Calculated properties

Calculations on Co on Ga's site in zinc-blende GaSb in F-43m with HSE yield a nearest-neighbour Co–Sb distance, charge state 0 of 2.57 Å, a Co displacement from the ideal lattice site, charge state 0 of 0.06 Å, a nearest-neighbour Co–Sb distance, charge state -1 of 2.58 Å and a Co displacement from the ideal lattice site, charge state -1 of 0.07 Å.